Calculated properties

rock-salt MgO with 4 Zn for Mg in 16 formula units, one quasi-random cell, stress-free, space group Fmm2, pseudocubic axes a ≤ b ≤ c | PBEsol on r2SCAN+rVV10 geometries (remark: not checked against measurements) | mean Born effective charge of Mg along a 2.00 e | mean Born effective charge of Mg along b 2.02 e | mean Born effective charge of Mg along c 2.02 e | mean Born effective charge of Zn along a 2.27 e | mean Born effective charge of Zn along b 2.17 e | mean Born effective charge of Zn along c 2.17 e